## gas-phase reaction SiHI2OCH3 + CH3OH → SiI2(OCH3)2 + H2
ωB97X-D3(BJ) results
Si-H distance (reacting bond in the first reactant): 1.47 Å
Si-H Mayer bond order (reacting bond in the first reactant): 0.95
Hirshfeld charge on the Si in the first reactant: 0.32 e
H-O distance (reacting bond in the second reactant): 0.96 Å
H-O Mayer bond order (reacting bond in the second reactant): 0.98

## transition state in the aqueous oxidation of the Si-H bond of Si(SiH3)3-H (a cluster model of silicon) by H2O2, 3 further explicit waters, etchant at 1 mol/L, one-step oxidation; at this point: Si-O forms, H-O forms, Si-H breaks and O-O breaks
B3LYP-D4/C-PCM results
Si-H distance (bond to the leaving group): 1.550 Å
magnitude of the imaginary frequency: 555 cm-1
Si-O distance (forming bond): 1.874 Å
angle between the forming bond and the bond to the leaving group: 63 degrees

## vapor-phase oxidative addition (OA) step RhCl(CO) + SiHCl3 → RhH(SiCl3)Cl(CO)
ωB97X-D3(BJ) results
Si-H distance (broken bond, in the product): 2.53 Å
Si-H Mayer bond order (broken bond, in the product): 0.06
Rh-Si distance (new bond in the product): 2.24 Å
Rh-Si Mayer bond order (new bond in the product): 1.08
Rh-H distance (new bond in the product): 1.51 Å
Rh-H Mayer bond order (new bond in the product): 0.92

## second transition state in the aqueous oxidation of the Si-H bond of SiH(SiH3)F-H (a cluster model of silicon) by H2O2, 3 further explicit waters, etchant at 1 mol/L, multistep oxidation; at this point: H-O forms, Si-H breaks, O-O breaks and H transfer
B3LYP-D4/C-PCM results
Si-H distance (bond to the leaving group): 1.603 Å
magnitude of the imaginary frequency: 650 cm-1

## the reactant complex of the gas-phase oxidative addition RhCl3 + SiHCl3 → RhH(SiCl3)Cl3, singlet
ωB97X-D3(BJ) results
Si-H distance (bond that the reaction breaks): 1.46 Å
Si-H Mayer bond order (bond that the reaction breaks): 0.95
Rh-Si distance (bond that the reaction forms): 3.08 Å
Rh-Si Mayer bond order (bond that the reaction forms): 0.05
Rh-H distance (bond that the reaction forms): 3.75 Å
Rh-H Mayer bond order (bond that the reaction forms): 0.00

## transition state for gas-phase ligand exchange between SiHI2CH3 and Al(CH3)3 to give SiI2(CH3)2 and AlH(CH3)2, singlet reaction channel
ωB97X-D3(BJ) results
Si-H distance (breaking bond): 1.62 Å
Si-H Mayer bond order (breaking bond): 0.49
Al-C distance (breaking bond): 2.15 Å
Al-C Mayer bond order (breaking bond): 0.46
Si-C distance (forming bond): 2.09 Å
Si-C Mayer bond order (forming bond): 0.74